{"compound": "4H-SiC", "system": "hydrogen interstitial, 4H polytype, charge 0, spin 1/2, about C3v symmetry, nucleus: C with 4 Si at 1.88 to 1.91 Å and 1 H at 2.09 Å, 2.09 Å from the atom with the most spin, mean of 3 alike", "method": "DD-PBE0 on HSE06 geometries", "remark": "this charge is never the stable one", "¹³C isotropic hyperfine parameter a_iso [MHz]": 20.1, "dipolar part of the ¹³C hyperfine interaction, (A∥ − A_iso)/2 [MHz]": 4.28, "integrated spin magnetization in the atom's Voronoi volume [electrons]": 0.039}